First-principles data

## PF<sub>5</sub> [P6<sub>3</sub>/mmc, #194], (11-22) slab
r²SCAN+rVV10 results
E<sub>surf</sub>: 0.12 J/m²

## Cu<sub>4</sub>MnSe<sub>4</sub> [I-42m, #121]
DFT-r2SCAN results
ΔH<sub>f</sub>: -0.35 eV/atom

## Fe<sub>5</sub>Ni<sub>2</sub> [R-3m, #166], (10-17) slab
DFT-r2SCAN results
E<sub>surf</sub>: 2.25 J/m²

## Tl<sub>2</sub>MoF<sub>5</sub> [Pnma, #62]
r²SCAN+U results
ΔH<sub>f</sub>: -2.40 eV/atom

## Ta<sub>2</sub>MnAl<sub>3</sub> [R-3m, #166]
DFT-r2SCAN results
calculated E<sub>gap</sub>: 0.00 eV

## Mg<sub>3</sub>In [P6<sub>3</sub>/mmc, #194], (0001) slab
DFT (LDA) results
E<sub>surf</sub>: 0.59 J/m²

## CsMgFeF<sub>6</sub> [Imma, #74]
r²SCAN+U results
mean atomic volume: 15.4 Å3/atom

## Fe5Ga2Si [I4/mmm]
r²SCAN+DMFT at 600 K with a fixed double counting results
magnetic-ion character at the poorer band edge in DMFT, set to 0 if gapless or if a wide band determines the gap: 0.00 %
mean long-time local moment on iron in dynamical mean-field theory: 1.35 μ_B

## Sr3IrN3 [P63/m]
DFT-r2SCAN results
D<sub>calc</sub>: 6.08 g/cm3
energy above the convex hull of competing phases: 40 meV/atom
cohesive energy E<sub>c</sub>: 4.50 eV/atom
density of states at the Fermi level: 0.47 per eV per atom

## Sc<sub>2</sub>Re<sub>2</sub>B<sub>2</sub>C [C2/m, #12]
DFT-r2SCAN results
incompressibility: 220 GPa

## AlB2-type TiB<sub>2</sub> [P6/mmm, #191], element: B, hole: whole
r²SCAN, with a whole hole results
first inflection point of the B K-edge with a full core hole: 188.3 eV
full-core-hole first-peak position in B 1s XAS: 192.0 eV
X-ray absorption cross section at the first maximum of the boron K edge in the full-core-hole approximation: 1.977 Mb
position of the most intense feature in the boron K-edge spectrum calculated with a full 1s hole: 197.6 eV

## MgZrF6 [Fm-3m]
diffusion Monte Carlo on cohesion (with LDA's fixed nodes) results
atomisation energy per atom calculated with diffusion QMC: 5.541 eV/atom

## K<sub>4</sub>Mg<sub>3</sub>H<sub>10</sub> [I4/mmm, #139]
r²SCAN+rVV10 results
net magnetic moment μ: 0.00 Bohr magnetons per atom

## ferroelectric LiTaO3 [R3c]
derived from the RPA on the volume (on r²SCAN's orbitals) results
ρ<sub>RPA</sub>: 7.51 g/cm3
expt.: density 7.46 g/cm³ (trigonal (3m), single crystal)

## Ba<sub>2</sub>SrO<sub>3</sub> [Immm, #71], (105) slab
DFT-r2SCAN results
E<sub>surf</sub>: 0.53 J/m²

## CoNi<sub>5</sub> [P4/mmm, #123]
PBEsol+DMFT at 600 K with a fixed double counting results
magnetic-ion character at the poorer band edge in DMFT, set to 0 if gapless or if a wide band determines the gap: 0.00 %
mean long-time local moment on cobalt in dynamical mean-field theory: 1.12 μ_B